Li on Cu's site in amorphous Cu50Zr50, mean over sites | r²SCAN (remark: not checked against measurements; a learned potential made the glass; only 1 site gave a value; sites were chosen for an easy hop of the host's atom) | binding energy to a neighbouring Cu vacancy (positive if they attract): 0.05 eV
amorphous Cu50Ta50 with one Cu atom replaced by Be, mean over sites | r²SCAN (remark: not checked against measurements; a learned potential made the glass; only 2 sites gave a value; sites were chosen for an easy hop of the host's atom) | binding energy to a neighbouring Cu vacancy (positive if they attract): 0.05 eV | barrier to hop into a neighbouring Cu vacancy: 0.82 eV